{"formula": "MgInBi(110) surface", "sg": "#216", "case": "12.4 Å slab", "xc": "WC", "remark": "doubtful: it includes the strain energy of another functional's geometry", "surface energy [J/m²]": 0.5}
{"formula": "InSn3Se4(110) surface", "sg": "#123", "case": "5.9 Å slab", "xc": "DFT-LDA", "remark": "doubtful: it includes the strain energy of another functional's geometry", "surface energy [J/m²]": 0.2}
{"formula": "Ti6C5(110) surface", "sg": "#12", "case": "8.7 Å slab", "xc": "HSE", "remark": "doubtful: it includes the strain energy of another functional's geometry", "surface energy [J/m²]": 3.0}
{"formula": "neodymium(III) arsenate(001) surface", "sg": "#88", "case": "8.6 Å slab", "xc": "r²SCAN", "surface energy [J/m²]": 0.8}
{"formula": "Y2Al3Si2(001) surface", "sg": "#12", "case": "6.4 Å slab", "xc": "r²SCAN+SOC", "surface energy [J/m²]": 1.2}
{"formula": "Mg2Pb3S4Se(11-20) surface", "sg": "#166", "case": "8.0 Å slab", "xc": "LAK", "remark": "doubtful: it includes the strain energy of another functional's geometry", "surface energy [J/m²]": 0.2}
{"formula": "Ag3Al(001) surface", "sg": "#15", "case": "4.7 Å slab", "xc": "DFT-LDA", "remark": "doubtful: it includes the strain energy of another functional's geometry", "surface energy [J/m²]": 1.1}
{"formula": "Pt5NiGeSi2(010) surface", "sg": "#38", "case": "5.8 Å slab", "xc": "PET-OMat-S (machine-learned potential)", "surface energy [J/m²]": 1.5}
{"formula": "RbInPo(001) surface", "sg": "#63", "case": "8.3 Å slab", "xc": "PET-MAD-S 1.6 (machine-learned potential)", "surface energy [J/m²]": 0.3}
{"formula": "Ag9Cu", "sg": "P4/m", "case": "(101) surface, 6.8 Å film", "xc": "GGA-PBEsol", "surface energy [J/m²]": 1.3}
{"formula": "In2Ga3P2Sb3", "sg": "Cm", "case": "(010) surface, 4.2 Å film", "xc": "PET-OMat-S+D3(BJ) (machine-learned potential)", "surface energy [J/m²]": 0.6}
{"formula": "TiAl3-type TaNi3(100) surface", "case": "3.6 Å slab", "xc": "DFT-LDA", "remark": "doubtful: it includes the strain energy of another functional's geometry", "surface energy [J/m²]": 3.1}
{"formula": "RuPt2Al4(0001) surface", "sg": "#166", "case": "13.7 Å slab", "xc": "HSE", "remark": "doubtful: it includes the strain energy of another functional's geometry", "surface energy [J/m²]": 1.7}
{"formula": "2H delafossite YCuO2(11-20) surface", "case": "3.5 Å slab", "xc": "HSE", "surface energy [J/m²]": 0.8}
{"formula": "Ta8Pt(001) surface", "sg": "#69", "case": "6.8 Å slab", "xc": "EAM (force field)", "surface energy [J/m²]": 2.1}
{"formula": "stannite Ag2CdGeSe4(100) surface", "sg": "#121", "case": "5.9 Å slab", "xc": "PET-OMAD-S (machine-learned potential)", "surface energy [J/m²]": 0.5}
{"formula": "CrIr2(001) surface", "sg": "#63", "case": "10.6 Å slab", "xc": "SCAN+rVV10", "remark": "doubtful: it includes the strain energy of another functional's geometry", "surface energy [J/m²]": 3.2}
{"formula": "PdAuAg4", "sg": "C2/m", "case": "(010) surface, 6.1 Å film", "xc": "HSE", "remark": "doubtful: it includes the strain energy of another functional's geometry", "surface energy [J/m²]": 1.0}
{"formula": "Co4NiAl5(110) surface", "sg": "#123", "case": "4.0 Å slab", "xc": "HSEsol", "remark": "doubtful: it includes the strain energy of another functional's geometry", "surface energy [J/m²]": 2.6}
{"formula": "VNbO4(001) surface", "sg": "#88", "case": "5.1 Å slab", "xc": "r²SCAN", "remark": "doubtful: the cells may differ in a second way, such as a distortion that only some of them made, so their differences needn't come from the stated change", "surface energy [J/m²]": 0.7}
{"formula": "BeZn3S2Se2(11-20) surface", "sg": "#160", "case": "9.5 Å slab", "xc": "GGA-PBEsol", "surface energy [J/m²]": 0.5}
{"formula": "Ta3Au2", "sg": "I4/mmm", "case": "(001) surface, 22.8 Å film", "xc": "DFT-LDA", "remark": "doubtful: it includes the strain energy of another functional's geometry", "surface energy [J/m²]": 2.1}
{"formula": "BaHg2(110) surface", "sg": "#74", "case": "4.3 Å slab", "xc": "GGA-PBEsol", "surface energy [J/m²]": 0.6}
{"formula": "AuCuIn4", "sg": "P4/mmm", "case": "(101) surface, 14.8 Å film", "xc": "r²SCAN", "surface energy [J/m²]": 0.7}
{"formula": "PtAgBi6(11-20) surface", "sg": "#148", "case": "7.0 Å slab", "xc": "r²SCAN", "surface energy [J/m²]": 0.3}
{"formula": "barium hexafluoronickelate(IV)", "sg": "#166", "case": "(11-20) surface plane, 7.3 Å slab", "xc": "HSE", "surface energy [J/m²]": 0.2}
{"formula": "RhAu8", "sg": "I4/mmm", "case": "(001) surface, 4.1 Å film", "xc": "MACE-MPA-0 (machine-learned potential)", "surface energy [J/m²]": 1.0}
{"formula": "CoCuSn2(11-20) surface", "sg": "#187", "case": "8.0 Å slab", "xc": "HSE12s", "remark": "doubtful: it includes the strain energy of another functional's geometry", "surface energy [J/m²]": -0.3}
{"formula": "Pd3S2(0001) surface", "sg": "#155", "case": "10.3 Å slab", "xc": "GGA-PBEsol", "surface energy [J/m²]": 0.9}
{"formula": "CaYSe2F(100) surface", "sg": "#129", "case": "4.0 Å slab", "xc": "r²SCAN", "surface energy [J/m²]": 0.5}
{"formula": "Nb4InTe4Se4(001) surface", "sg": "#216", "case": "5.5 Å slab", "xc": "r²SCAN", "surface energy [J/m²]": 0.3}
{"formula": "mercuric selenide(001) surface", "sg": "#59", "case": "12.8 Å slab", "xc": "GAM", "remark": "doubtful: it includes the strain energy of another functional's geometry", "surface energy [J/m²]": 0.3}